DFT results

We ran rev-vdW-DF2 on r2SCAN+rVV10 geometries on single Zr atom on freestanding pristine monolayer 1H-MoSe$_{2}$ (remark: not checked against measurements; a trap on the path costs more to leave; assumes that the spin changes freely) and found that its activation energy for penetration of the sheet from the site where it lands is 0.23 eV. We ran DFT-HSE06 on a vacant O site near the interface of (001)-oriented monoclinic HfO$_{2}$ on amorphous SiO$_{2}$ (interface 1, depth 4.8 Å into a-SiO$_{2}$, 2 silicon neighbors) (remark: one site in one model; a metastable level; this method missed its lab check) and found that its vertical charge-transition level from +2 to +1, measured from the m-HfO$_{2}$ valence-band maximum is 4.54 eV, its relaxation energy after the vertical transition from charge +2 to +1 is 2.72 eV and its ΔQ between the relaxed geometries of charge states +2 and +1 is 10.5 amu^½ Å. When Nb$_{2}$CAs MAX phase (structure optimized with r2SCAN) is calculated with HSE06 + Boltzmann transport with a constant mean free path (remark: the same calculation in r2SCAN missed its lab check), the ordinary Hall coefficient for B ∥ a and ω$_{cτ}$ ≪ 1 at 295 K (R$_{H}$ < 0 for electrons) is -0.214 ×10⁻¹⁰ m³/C, the ordinary Hall coefficient R$_{0}$ in the low-field limit (T = 295 K, H ∥ c, negative for electrons) is -1.89 ×10⁻¹⁰ m³/C and the low-field ordinary Hall constant at 295 K, averaged over field directions (positive if hole-like) is -0.772 ×10⁻¹⁰ m³/C. We ran DFT-r2SCAN on a Zn atom (neighbours O at 1.84, 1.85 and 2.01 Å; nearest metal In at 2.95 Å; 2.48 Å from the defect) at an O vacancy (charge +1; the missing O was bonded to 1 In, 1 Ga and 2 Zn; nearest metals In at 1.6 Å, Zn at 2.3 Å, Zn at 2.5 Å, Ga at 2.7 Å and Zn at 3.5 Å) in amorphous indium gallium zinc oxide with an atomic ratio of In:Ga:Zn = 1:1:2 (remark: not checked against measurements; a learned potential made the glass; the isotropic part lacks core polarization; this form is never the stable one in HSE06) and found that its ⁶⁷Zn isotropic hyperfine parameter A$_{iso}$ is -22.7 MHz, its smallest-magnitude ⁶⁷Zn A-tensor principal component is -15.3 MHz, its principal ⁶⁷Zn hyperfine coupling constant of intermediate magnitude is -22.2 MHz and its zinc-67 principal hyperfine parameter A of largest magnitude is -30.6 MHz.